DFT results

| Compound | Symmetry | Theory | Computed band gap E<sub>g</sub> [eV] |
|---|---|---|---|
| Pt3SeS2 | P42/mmc | DFT-HSE06 | 1.50 |
| Sc<sub>6</sub>WO<sub>12</sub> | R-3 | DFT-HSE06 | 4.49 |
| Ge<sub>3</sub>O<sub>3</sub>N<sub>2</sub> | Pbam | DFT-HSE06 | 3.43 |
| MgNbN<sub>2</sub> | I4<sub>1</sub>/amd | DFT-r2SCAN | 0.00 |
| AlGe<sub>2</sub>AsO<sub>8</sub> | Immm | G0W0 with spin-orbit coupling | 4.02 |
| monoclinic WO<sub>2</sub> | P2<sub>1</sub>/c | DFT-HSE06 | 0.00 |
| ordered MgSe<sub>0.5</sub>S<sub>0.5</sub> | Pna2<sub>1</sub> | DD-r2SCANH with spin-orbit coupling | 5.01 |
| HfTi<sub>2</sub>O<sub>6</sub> | Pbcn | DFT-HSE06 | 4.91 |